Computed values

K3MoSe4 in I-43m, constrained to the K3MoS4 lattice by v2-sregTM => DOS near EF (about ±0.2 eV) 0.428 states/eV per atom, spin polarization near the Fermi level 97.29 %, max. atomic spin moment ms 0.787 Bohr magnetons